Relaxed structures from a DFT study of C on P's site next to O on P's site in InP (F-43m)

They can include metastable forms and reference structures, such as a clean host or a free molecule. Learned potentials proposed many of the starting structures, and made any amorphous part.

A periodic cell (CIn128OP126), relaxed in r2SCAN:
256
Lattice="-11.8135 11.8135 11.8135 11.8135 -11.8135 11.8135 11.8135 11.8135 -11.8135" pbc="T T T"
In 11.809 8.857 -8.858
P 13.291 7.385 -7.381
P 10.331 10.338 -7.386
In 11.809 5.911 -5.907
In 8.856 8.859 -5.906
In 14.74 8.877 -5.887
In 11.804 11.82 -5.908
In 8.854 14.765 -5.909
P 7.378 4.416 -4.417
P 13.3 4.437 -4.439
P 10.334 7.387 -4.424
P 7.379 10.336 -4.427
P 13.271 10.351 -4.415
P 7.38 16.242 -4.429
P 4.43 19.195 -4.427
In 8.856 5.903 -2.953
In 14.788 5.91 -2.972
In 5.897 8.854 -2.957
In 5.905 2.933 -2.929
In 11.803 8.867 -2.936
In 8.859 11.811 -2.948
In 5.902 14.768 -2.947
In 2.966 17.719 -2.934
P 1.476 1.476 -1.478
P 4.407 4.433 -1.495
P 10.339 4.426 -1.478
P 16.274 4.432 -1.512
P 7.379 7.383 -1.478
P 13.303 7.382 -1.487
P 4.419 10.335 -1.483
P 10.337 10.353 -1.454
P 7.378 13.289 -1.47
P 7.377 1.441 -1.437
P 4.454 16.253 -1.443
P 1.512 19.203 -1.437
In 11.815 -0.002 0.003
In 17.728 0.03 -0.031
In 2.957 2.947 -0.002
In 8.858 2.952 0.002
In 14.786 2.958 -0.023
In 5.89 5.906 -0.012
In 11.821 5.905 -0.006
In 2.923 8.852 -0.031
In 8.856 8.859 0.002
In 14.758 8.862 0.011
In 5.899 11.808 0.004
In 8.873 14.742 0.011
In 2.955 14.765 0.003
In 0.001 17.722 0.002
In 5.918 -0.058 0.062
P 1.485 -1.485 1.484
P 13.28 -1.484 1.485
P 19.19 -1.46 1.46
P 4.437 1.468 1.484
P 10.336 1.475 1.48
P 16.242 1.477 1.471
P 1.475 4.43 1.469
P 7.376 4.434 1.47
P 13.3 4.424 1.467
P -1.476 7.383 1.474
P 4.413 7.389 1.46
P 10.342 7.382 1.473
P 1.476 10.337 1.471
P 7.381 10.335 1.478
P 13.284 10.341 1.486
P 4.437 13.3 1.485
P 1.478 16.244 1.48
P 7.388 -1.564 1.576
In 17.72 -2.945 2.948
In 20.67 0.003 2.947
In 0.004 2.949 2.948
In 2.949 5.91 2.947
In 8.86 5.908 2.949
In 5.898 8.859 2.948
In 8.859 11.823 2.949
In 2.971 -0.018 2.957
In 8.866 -0.003 2.958
In 14.764 -0.004 2.953
In 5.909 2.957 2.956
In 11.818 2.952 2.953
In 17.717 2.953 2.952
In -2.954 5.907 2.952
In 14.767 5.903 2.953
In 0 8.862 2.951
In 11.808 8.863 2.962
In -2.951 11.813 2.953
In 2.957 11.816 2.953
In 0 14.761 2.953
In 5.934 14.754 2.969
In 2.955 17.713 2.958
In 6.01 -3.057 3.177
P 10.251 -1.567 4.423
P 16.225 -1.494 4.434
P 13.257 1.443 4.436
P 1.486 1.467 4.428
P 7.381 1.475 4.432
P 19.188 1.471 4.431
P -1.475 4.427 4.429
P 4.428 4.435 4.428
P 10.339 4.432 4.431
P 16.232 4.417 4.434
P 1.482 7.391 4.431
P 7.384 7.386 4.429
P 13.292 7.381 4.431
P -1.464 10.348 4.434
P 10.339 10.344 4.434
P 4.446 10.355 4.434
P -4.429 13.288 4.431
P 1.51 13.323 4.436
P 7.445 13.334 4.444
P -1.48 16.24 4.431
P 4.52 16.329 4.423
P 4.444 -1.492 4.465
O 7.138 -4.186 4.684
In 6.014 -5.704 5.818
In 8.657 -3.062 5.818
In 14.735 -2.996 5.893
In 11.755 -0.059 5.893
In 5.889 0.026 5.926
In 17.707 -0.01 5.907
In 14.746 2.933 5.908
In 2.946 2.962 5.905
In 8.855 2.957 5.906
In 0.002 5.912 5.904
In 5.907 5.91 5.907
In 11.818 5.907 5.915
In 17.714 5.902 5.905
In -2.95 8.865 5.905
In 2.963 8.872 5.907
In 8.87 8.863 5.908
In -5.91 11.814 5.909
In 0.02 11.834 5.908
In 5.949 11.845 5.893
In -2.955 14.762 5.915
In 3.011 14.825 5.893
In -5.91 17.71 5.908
P 10.263 -4.496 7.232
P 4.446 -4.398 7.365
P 16.236 -4.438 7.38
P 7.351 -1.493 7.365
P 13.269 -1.498 7.363
P -1.483 1.48 7.386
P 4.415 1.495 7.399
P 10.329 1.466 7.374
P 16.235 1.472 7.389
P 1.472 4.435 7.386
P 7.379 4.432 7.39
P 13.296 4.429 7.395
P -1.476 7.386 7.385
P 4.43 7.387 7.387
P 10.35 7.388 7.397
P -4.428 10.336 7.387
P 1.481 10.344 7.389
P 7.391 10.343 7.38
P -7.383 13.285 7.393
P -1.477 13.283 7.395
P 4.451 13.31 7.363
In 8.858 -5.905 8.829
In 14.724 -5.918 8.82
In 11.744 -3.005 8.756
In 8.856 -0.022 8.841
In 14.748 -0.016 8.848
In 2.968 11.832 8.848
In 8.871 11.856 8.82
In 5.957 14.836 8.756
In 5.889 -2.937 8.883
In 2.942 0.01 8.874
In 11.811 2.944 8.855
In -0.003 2.956 8.865
In 5.899 2.963 8.877
In -2.945 5.898 8.859
In 2.955 5.907 8.865
In 8.863 5.91 8.861
In -5.902 8.855 8.862
In -0.002 8.864 8.867
In 5.912 8.869 8.857
In 11.833 8.861 8.884
In -8.853 11.806 8.876
In -2.952 11.8 8.88
In 0.008 14.769 8.855
P 10.334 -7.381 10.315
P 7.385 -4.432 10.324
P 13.246 -4.43 10.289
P 10.335 -1.508 10.302
P 7.384 1.463 10.326
P 13.29 1.472 10.334
P -1.476 4.429 10.349
P 10.34 4.427 10.335
P -4.423 7.375 10.337
P 1.477 7.388 10.344
P 7.383 7.387 10.335
P 4.431 10.347 10.331
P 10.333 10.359 10.319
P 1.48 13.289 10.334
P 7.382 13.334 10.289
P 4.417 -1.465 10.354
P 1.468 1.485 10.35
P 4.413 4.429 10.359
P -7.37 10.322 10.357
P -1.487 10.313 10.371
In 8.863 -8.853 11.798
In 5.911 -5.905 11.807
In 11.805 -5.91 11.798
In 8.857 -2.959 11.807
In 5.904 0.008 11.824
In 11.808 -0.02 11.791
In 8.861 2.945 11.808
In 0.024 5.893 11.825
In 5.907 5.91 11.815
In 2.959 8.867 11.817
In 8.86 8.876 11.801
In -11.808 11.809 11.811
In -0.008 0.03 11.85
In 2.923 2.961 11.85
In -5.866 5.916 11.852
In -8.802 8.848 11.875
In -2.963 8.819 11.851
P 10.336 -10.336 13.282
P 7.384 -7.385 13.288
P 4.431 -4.433 13.289
P 7.385 -1.478 13.289
P -1.456 1.519 13.347
P 4.425 1.482 13.299
P 10.342 1.466 13.28
P -4.384 4.439 13.342
P 1.434 4.408 13.347
P 7.384 4.424 13.286
P -1.486 7.337 13.342
P 4.431 7.385 13.292
P 10.332 7.39 13.283
P -7.297 7.378 13.389
In 5.899 -2.946 14.768
In 2.927 0.026 14.775
In 5.904 2.958 14.775
In -2.545 5.498 14.761
In 2.943 5.908 14.762
In 8.858 5.906 14.762
In 0.012 8.832 14.783
In -0.128 3.081 14.954
P 7.38 -4.427 16.244
P 4.417 -1.464 16.242
P 4.422 4.427 16.248
P 7.38 7.382 16.242
P 1.447 1.505 16.252
C -1.433 4.385 16.251
P 1.432 7.321 16.258
In -2.76 3.126 17.52
In -0.173 5.712 17.52
In 2.953 -2.951 17.722
In 0.001 0.012 17.737
In 2.941 2.952 17.737
P -4.365 4.503 19.046
P -1.492 1.534 19.142
P 1.418 4.445 19.142
P 1.481 -1.477 19.207
In 0.005 2.948 20.65
